{"formula": "Mo (molybdenum)", "case": "slab model of the (001) surface, about 8 Å thick", "xc": "GGA-PBEsol", "WF [eV]": 4.31}
{"formula": "MoPd₂", "sg": "R3̄m", "case": "(0001) slab, 13.5 Å film", "xc": "MS-B86bl", "WF [eV]": 4.00}
{"formula": "Co₂AlSi", "sg": "P4/mmm", "case": "(110) slab, 7.6 Å film", "xc": "LDA", "WF [eV]": 5.17}
{"formula": "Mg8Bi", "sg": "I4/mmm", "case": "(110) surface, 13.7 Å film", "xc": "HSEsol+SOC", "WF [eV]": 3.80}
{"formula": "CaRhN", "sg": "P4/mmm", "case": "(110) surface, 5.0 Å film", "xc": "r²SCAN+SOC", "WF [eV]": 3.46}
{"formula": "Ir3Zn", "sg": "Imm2", "case": "(100) surface, 8.2 Å film", "xc": "MGGAC", "WF [eV]": 4.76}
{"formula": "Y₄AsTe₃", "sg": "I4/mmm", "case": "(100) slab, 12.0 Å film", "xc": "GGA-PBEsol", "WF [eV]": 3.22}
{"formula": "Pd₄Au₄Ag", "sg": "I4/mmm", "case": "(100) slab, 16.9 Å film", "xc": "mBEEF", "WF [eV]": 5.11}
{"formula": "Ti2TaSi6", "sg": "C222", "case": "(001) surface, 19.6 Å film", "xc": "HSE", "WF [eV]": 3.81}
{"formula": "PdAu₂", "sg": "R3̄m", "case": "(112̄0) slab, 7.1 Å film", "xc": "r²SCAN", "WF [eV]": 5.08}
{"formula": "Ni₂GaS₃", "sg": "Cc", "case": "(010) slab, 16.2 Å film", "xc": "vdW-DF3-opt2", "WF [eV]": 5.58}
{"formula": "GdP₅", "sg": "P2₁/m", "case": "(001) slab, 10.4 Å film", "xc": "GGA-PBEsol", "remark": "doubtful: the cell's symmetry or starting geometry may have kept it from a lower structure", "WF [eV]": 3.62}